DFT results

Compound	System	Theory	Remark	Result
pristine TiN(100)	MoCl5 adsorbed on a full inhibitor layer of butylamine (bound by BuNH2 → C4H10N* + ½ H2; 5.6 per nm²), less one molecule per cell,, simulation cell cross-section 1.78 nm²	r2SCAN+rVV10	not checked against measurements	molecular adsorption energy (negative if bound) -3.64 eV
amorphous HfO2 with 6.7×10¹⁴ OH/cm²	reaction HfCl4 → HfCl3* + Cl* at a full inhibitor layer of 1,2,4-triazole (bound by triazole + OH* → C2H2N3* + H2O; 4.2 per nm²), less one molecule per cell,, 1.19 nm² surface unit cell, gas-phase pressure of 10 Pa	transition-state theory on HSE06-D3(BJ)//r2SCAN+rVV10	not checked against measurements; an unconfirmed saddle; one patch of a glass that a learned potential made; the product can fall back, so it assumes a further step that takes 1 s; with estimated vibrations	log10 of the net rate per site in s⁻¹, ignoring competing reactions (150 °C) -0.1; log10 of the net rate per site in s⁻¹, ignoring competing reactions (250 °C) 0.4; log10 of the net rate per site in s⁻¹, ignoring competing reactions (350 °C) -0.9
clean tungsten (110) surface	reaction MoCl5 → MoCl4* + Cl* at a full inhibitor layer of aniline (bound by aniline → C6H6N* + ½ H2; 2.7 per nm²), simulation cell cross-section 1.48 nm²	rev-vdW-DF2//r2SCAN+rVV10	not checked against measurements; from a constrained structure, not a true saddle; the inhibitors move aside, over an unknown barrier	transition-state energy (relative to the separated reactants) -3.27 eV; activation barrier (from the adsorbed state) 0.12 eV; shift of the transition-state energy by the inhibitor (inhibited less uninhibited surface, each at its best site) 2.87 eV
(2×1)-reconstructed Si0.5Ge0.5(100) with each dimer atom capped by one H	reaction Ge-H* + Si3H8 → Ge-SiH3* + SiH3(SiH3), simulation cell cross-section 1.22 nm²	r2SCAN+rVV10	not checked against measurements; one random arrangement of the alloy	reaction energy (from the separated reactants to the adsorbed products) -0.57 eV; reaction energy (from the separated reactants to the separated products) -0.35 eV; desorption energy of the gaseous product 0.22 eV